First-principles data

MoO2Cl2 (Cc, monoclinic), 2D slab, 2 layers thick | rVV10 | cleaving energy: 0.2 J/m^2
Ni5AsTe2 (I4/mmm, tetragonal), 2D slab, 3 layers thick | rVV10 (remark: doubtful) | cleaving energy: 0.6 J/m^2
RhSbS3 (P21/m), sheet, 3 layers | r²SCAN+D3(BJ)+SOC | cleaving energy: 0.4 J/m^2
MoTe2 (P6_3mc, hexagonal), 2D slab, thickness 1 layer | LDA | cleaving energy: 0.2 J/m^2
USeO5 (P2_1/m, monoclinic), 2D slab, thickness 1 layer | r²SCAN+D3(BJ)-ATM | cleaving energy: 0.4 J/m^2
HgTeCl (P-1), sheet, 4 layers | HSE06+D3 | cleaving energy: 0.3 J/m^2
TlCrO2Cl2 (Pmm2, orthorhombic), 2D slab, thickness 1 layer | vdW-DF2 | cleaving energy: 0.2 J/m^2
ordered ScOCl0.5Br0.5 (Pmm2, orthorhombic), 2D slab, thickness 1 layer | SevenNet-0+D3(BJ) (machine-learned potential) | cleaving energy: 0.2 J/m^2
MgV2O2F8 (C2/m, monoclinic), 2D slab, 3 layers thick | r²SCAN+rVV10 | cleaving energy: 0.2 J/m^2
ordered PtS1.5Se0.5 (P2/m, monoclinic), 2D slab, 2 layers thick | rVV10 | cleaving energy: 0.5 J/m^2
HRhS2 (Pmn2_1, orthorhombic), 2D slab, 3 layers thick | HSE06+D3 | cleaving energy: 0.3 J/m^2
NbS3-I (P-1, triclinic), 2D slab, thickness 1 layer | rev-vdW-DF2 | cleaving energy: 0.3 J/m^2